formula & space group & case & method & surface energy σ [J/m2] \\
\hline
M'-type ytterbium orthotantalate & - & (010) face, terminated by 2 O over Yb & DFT-r2SCAN & 0.82 \\
CuAu-ordered GaAlAs2 & P-4m2 & (112) surface, ending in GaAlAs2 over GaAlAs2 & DFT-r2SCAN & 0.79 \\
BaCaGa4O8 & Imm2 & (110) surface, ending in half a plane of Ba over GaO & DFT-r2SCAN & 1.44 \\
KHoW2O8 & C2/c & (001) surface, ending in O over O and O & DFT-r2SCAN & 0.76 \\
La$_{4}$Pd$_{10}$In$_{21}$ & C2/m & (40$\bar{1}$) face, terminated by In over LaIn & DFT-r2SCAN & 0.98 \\
ZrTaO4 & P21/c & (11-1) surface, ending in O over ZrTaO2 & DFT-r2SCAN & 0.88 \\
tetragonal UPd₂Ge₂(101) & I4/mmm & outermost layer a half-occupied layer of U, subsurface Pd & DFT-r2SCAN & 1.35 \\
Cs$_{2}$GeSe$_{3}$ & C2/m & (20$\bar{1}$) face, terminated by Cs over Se & r2SCAN+rVV10 & 0.24 \\
Pd$_{5}$B$_{2}$ & C2/c & (100) face, terminated by a half layer of Pd over Pd and B & DFT-r2SCAN & 1.58 \\
Mg$_{2}$Au$_{3}$Al & Cmmm & (130) face, terminated by a half layer of Au over Au and Mg$_{2}$Al & DFT-r2SCAN & 1.16 \\
Sc4As3Te & P63/mmc & (10-10) surface, ending in Sc2As2Te over Sc4As2 & DFT-r2SCAN & 1.56 \\
Hf$_{2}$Pt$_{2}$InSb & I$\bar{4}$2d & (001) face, terminated by a half layer of Pt over Hf$_{2}$InSb & DFT-r2SCAN & 1.95 \\